Computed values

rev-vdW-DF2 predicts that CH₃CH₂CH₂CH_ads on molybdenum (110) has a d_min(C–Mo), adsorbate C to surface Mo of 2.16 angstrom, a d_min(H–Mo), adsorbate H to surface Mo of 1.97 angstrom, a r_max(C–H), adsorbate-internal bonds of 1.20 angstrom and a longest intra-adsorbate C-C bond length of 1.53 angstrom.